Sn3GeSi2 [No. 8] by r2SCAN → lattice constant a 14.15 Å, lattice constant b 4.251 Å, lattice constant c 6.057 Å
Mn2CoAl [No. 216], Au_Al center, 1 of 8 replaced by r2SCAN → lattice constant a 5.904 Å, mean distance from the doped site to its 8 nearest neighbours 2.618 Å, change in volume per atom -0.204 %